Calculated properties

## clean silicon (001) 2×1 surface with SB steps of the rebonded type, reaction Si3H8(g) → SiH(SiH3)2* + H* (dissociative adsorption) at two neighbouring rebonded atoms at a step's foot (bare Si and bare Si), 4.73 nm² simulation cell
HSE06-D3(BJ)//r2SCAN+rVV10 results
remark: not checked against measurements; a structure isn't fully relaxed; other bonds change too; the steps were kept buckled, though a level form with spins is lower in some methods
reaction energy relative to the separated reactants: -3.09 eV

## pristine Mo(110), reaction MoCl5 → MoCl4* + Cl* at a full inhibitor layer of trimethylamine (bound by NMe3 → C3H8N* + ½ H2; 3.3 per nm²), less one molecule per cell,, in-plane cell area 1.54 nm², pressure of the gas 10 Pa
transition-state theory on optB88-vdW//r2SCAN+rVV10 results
remark: not checked against measurements; from a constrained structure, not a true saddle; other bonds change too; with estimated vibrations
Arrhenius activation energy of the reaction from the adsorbed state at 400 °C: 0.51 eV
log10 of the forward rate constant from the adsorbed state (s⁻¹) at 400 °C: 9.4
log10(k_−1/s⁻¹) for the reverse step at 400 °C: 0.3
log10 γ (γ = reaction probability per collision) at 400 °C: 0.0